Simulation summary

the aqueous oxidation of the Si-Si bond of SiH2(OH)-SiH2BH3⁻ (a cluster model of boron-doped silicon) by HO2⁻, 3 further explicit waters, etchant at 1 mol/L, multistep oxidation; PBE0-D3(BJ)/SMD//B3LYP-D4 (remark: this method missed its lab check; the change with temperature is unreliable; continuum solvation is poor at so high a charge); log10 of the pseudo-first-order Eyring rate constant per bond in s⁻¹ at 80 °C and 1 mol/L etchant: 4.8